Computed values

- hafnium germanate (space group I4_1/amd): DFT (LDA) effective mass of electrons 0.47 m_0